SrCaHfIrO6 in I-4, #82, uniaxially strained by +1.5% along [100] by GGA-PBEsol -> average DOS within approximately ±0.2 eV of the Fermi level 0.450 states/eV per atom, spin polarization P close to the Fermi level -46.06 %, largest on-site spin moment 0.513 μ_B, strain energy Es 1.350 meV/atom, uniaxial stress (tension positive) 2.422 GPa
ZrZn2Ga in P4/mmm, #123 by GGA-PBE -> average DOS within approximately ±0.2 eV of the Fermi level 0.311 states/eV per atom, mean Fermi velocity ⟨vF⟩ 6.297 10⁵ m/s